At the r2SCAN meta-GGA level, cubic Ba₂SrB₂N₄ (space group No. 227) shows a volume of 18.4 Å³ per atom.